DFT results

DFT-LDA predicts that the (101) surface of Co4Zn [I4/m] (8.9 Å film) has a net spin moment of 1.2 Bohr magnetons per atom. HSE06 hybrid DFT predicts that a neutral vacancy on the Zn sublattice (V_Zn) (next to 3 S and 1 Te) in Zn₂CdS₂Te [P3m1, no. 156] (periodic cell with 24 atoms) has a computed largest spacing between adjacent energy levels near the Fermi level of 1.828 eV and a computed E_gap (HOMO-LUMO) of 0.000 eV.